- Pb5SSe3Te [Cm], neutral Pb-site vacancy (VPb) (next to 2 S, 3 Se and 1 Te), 30-atom supercell, referenced to the pure elements: r2SCAN+rVV10 (remark: doubtful) defect formation enthalpy ΔH_f 2.2 eV
- LiVSi2O6 [C2/c], (001) surface, 9.9 Å film: r2SCAN+D3(BJ) net spin moment 0.2 μ_B/atom
- La3FeC3(001) surface [Cmcm], slab thickness = 5.4 Å: HSE12s density of states within about 0.2 eV of the Fermi energy 0.309 states/eV per atom, spin polarisation in the vicinity of the Fermi level 39.16 %, maximum local spin moment 2.324 μB
- Sn2TiS4Te2 [C2/m]: rMS-RPBEl theoretical energy band gap 0.0 eV
- Zn3Al2Sn3N8 [P-4], Al-site Ga (GaAl) (site 2 of 2), on 1 of 4 sublattice sites: LDA (remark: doubtful: it includes the strain energy of another functional's geometry) substitutional energy 1.9 eV
- HfPd2In [P4/mmm]: HISS density of states within about 0.4 eV of the Fermi energy 0.335 states/eV per atom
- Y2GeCl2 [R-3m]: SevenNet-0+D3(BJ) (machine-learned potential) second-order elastic constant C44 13.05 GPa, Hill-averaged Poisson ratio 0.375
- Ta2W4GaB7 [C2]: PET-OMAD-S (machine-learned potential) atomic volume 11 Å³ per atom
- AuCr4GaS8 [F-43m], neutral Cr vacancy, 28-atom cell, from the pure elements: SevenNet-0 (machine-learned potential) (remark: not the ground state) defect formation enthalpy ΔH_f 2.8 eV
- MgP2 [Pna21], P-site Te (TeP) (site 2 of 2), on 1 of 16 sublattice sites: PET-MAD-S 1.6 (machine-learned potential) substitutional energy 0.9 eV
- Ni4Cu3Al(100) surface [I4/mmm], slab thickness = 7.2 Å: SevenNet-0 (machine-learned potential) E_surf 1.8 J/m²
- bcc sodium(111) surface, slab thickness = 14.5 Å: r²SCAN (remark: doubtful: the k-mesh, or the interpolation on it, may be too coarse) work function φ 2.6 eV [measured: Na (Im-3m): work function 2.75 eV (very pure sample)]